ferroelectric sodium nitrite, S(N), 1/8 substitution by DFT (PBE) (remark: doubtful: it includes the strain energy of another functional's geometry) => substitution energy E_sub -1.08 eV
t-zirconia, Sc(Zr), 1/8 substitution by MACE-MPA-0 (machine-learned potential) => substitution energy E_sub 1.69 eV
Hf4SSe6Te (space group Pm), Cl substituting for Se (site 4 of 6), 1 in 12 by PBE+D3(BJ) => substitution energy E_sub -0.46 eV
hexagonal NbMoSe4 (space group P-6m2, hexagonal), Cl(Se) (next to 3 Nb), 1/16 substitution by DFT (PBE) (remark: doubtful: it includes the strain energy of another functional's geometry) => substitution energy E_sub -1.25 eV
tetragonal NiMn (space group P4/mmm, tetragonal), Cu(Ni), 1/18 substitution by DFT (PBEsol) => substitution energy E_sub 0.30 eV
LiRuGa2 (space group Fm-3m), Ag substituting for Li, 1 in 8 by SevenNet-0 (machine-learned potential) => substitution energy E_sub 1.02 eV
rhombohedral magnesium silicon nitride (space group R-3m, rhombohedral), In(Mg), 1/7 substitution by DFT (PBE) => substitution energy E_sub 6.07 eV
rhombohedral Ca2Mg3In (space group R-3m, rhombohedral), Sn(Mg), 1/12 substitution by WC (remark: doubtful: it includes the strain energy of another functional's geometry) => substitution energy E_sub -1.01 eV
rhombohedral chromium silicon telluride (space group R-3, rhombohedral), I(Te), 1/18 substitution by r2SCAN+rVV10 (remark: doubtful: it includes the strain energy of another functional's geometry) => substitution energy E_sub 0.39 eV
SrZn2Sb2 (space group P-3m1), Ge substituting for Sb, 1 in 12 by PET-OMat-S (machine-learned potential) => substitution energy E_sub 0.64 eV
Ga2AlP2As (space group P3m1), C substituting for As, 1 in 4 by PBEsol+D3 (remark: doubtful: it includes the strain energy of another functional's geometry) => substitution energy E_sub 2.31 eV
rock-salt AlAs (space group Fm-3m), Hg substituting for Al, 1 in 16 by optB88-vdW (remark: doubtful: it includes the strain energy of another functional's geometry) => substitution energy E_sub 1.42 eV